First-principles data

The band of the N-C stretch of CH3 bonded to N (mixed with the N-C stretch of CH2 bonded to C and N; C-C stretch of CH3 bonded to C; the higher in wavenumber of 2 such; 2 modes per cell) at the reacting site after the step Ge-H* + Hf(NEtMe)4 → Ge-Hf(NEtMe)3* + HNEtMe on Ge(100)-(2×1), with one H on each dimer atom (1.3 nm² cell) was studied in DFT (PBEsol) (remark: the product may have lower forms), where its intensity-weighted average harmonic wavenumber equals 1138 cm-1.